Computed values

- monoclinic Ca₈PtZn₂ [C2/m]: r2SCAN meta-GGA CIE L* 81, a* -1, color parameter b* 6, C* value in CIELAB color space 6
- tetragonal Ac₂BiHO [I4̄m2]: r2SCAN meta-GGA CIE L* 69, a* -4, color parameter b* 2, C* value in CIELAB color space 5
- orthorhombic NbNiTe₅ [Cmcm]: r²SCAN+rVV10 CIE L* 73, a* 2, color parameter b* 4, C* value in CIELAB color space 4
- orthorhombic AgBaLaSi₃ [Fmmm]: r2SCAN meta-GGA CIE L* 73, a* -4, color parameter b* 1, C* value in CIELAB color space 4
- tetragonal Ga₂GeTa₅ [I4/mcm]: r2SCAN meta-GGA CIE L* 75, a* 0.00, color parameter b* 3, C* value in CIELAB color space 3
- monoclinic Ta₆W [C2/m]: r2SCAN meta-GGA CIE L* 72, a* 2, color parameter b* -1, C* value in CIELAB color space 3
- trigonal CuPt₆Zn₁₀ [P3̄1m]: r2SCAN meta-GGA CIE L* 85, a* 3, color parameter b* 10, C* value in CIELAB color space 11
- LaTiN2 [P4/nmm]: r2SCAN meta-GGA CIE L* 53, a* 36, color parameter b* -1, C* value in CIELAB color space 36
- Pt2ZnAl3 [Pmc21]: r2SCAN meta-GGA CIE L* 73, a* 3, color parameter b* -3, C* value in CIELAB color space 5
- orthorhombic C₇Sc₅W₂ [Cmmm]: r2SCAN meta-GGA CIE L* 71, a* -1, color parameter b* -2, C* value in CIELAB color space 2
- rhombohedral Ir₃La₈PtTe₄ [R3̄m]: r²SCAN+rVV10 CIE L* 66, a* -1, color parameter b* -9, C* value in CIELAB color space 9
- monoclinic As₂Cu₂Se₅ [C2/m]: r²SCAN+rVV10 CIE L* 64, a* 5, color parameter b* 5, C* value in CIELAB color space 7
- orthorhombic Mg₆SnZn [Amm2]: r2SCAN meta-GGA CIE L* 94, a* 0.00, color parameter b* 0.00, C* value in CIELAB color space 0.00
- Sr2InBiN [P4/mmm]: r²SCAN+rVV10 CIE L* 77, a* 2, color parameter b* 1, C* value in CIELAB color space 2
- orthorhombic ordered In₁.₅Ga₁.₅Sn₄ [Immm]: r2SCAN meta-GGA CIE L* 93, a* 1, color parameter b* 0.00, C* value in CIELAB color space 1
- B2 TmZn: r2SCAN meta-GGA CIE L* 77, a* -2, color parameter b* 2, C* value in CIELAB color space 2